DFT results

C10H6O2 (space group P-1), at 0.5 GPa by r2SCAN+D3(BJ)-ATM → volume per atom 9 Å3/atom
IrCo3CuAl3 (space group P4mm) by BLYP → density of states N(E) averaged over approximately EF ± 0.2 eV 0.663 states/eV per atom, spin polarisation in the vicinity of the Fermi level -40.38 %, largest local magnetic moment (spin contribution) 1.595 μ_B
CaLiGa3 (space group I-4m2) by HSE06 → density of states N(E) averaged over approximately EF ± 0.2 eV 0.337 states/eV per atom
ordered W0.25Mo0.75S1.75Te0.25 (space group Pm) by HSE06 → theoretical Eg (direct) 1.424 eV
rock-salt NbC, +1.6% biaxial strain in the (110) plane by LDA → density of states N(E) averaged over approximately EF ± 0.2 eV 0.380 states/eV per atom, average Fermi velocity 7.761 10⁵ m/s
RbFeO6I (space group P312) by BLYP (remark: doubtful: it includes the strain energy of another functional's geometry) → formation energy -0.7 eV/atom
CuCl (space group F-43m), on the lattice of CuBr by GW (G0W0@PBE) → theoretical Eg (direct) 1.049 eV; vs experiment: unstrained CuCl (F-43m): band gap = 3.4 eV (direct)
SrAu2B2 (space group Fddd) by PBEsol → volume per atom 17 Å3/atom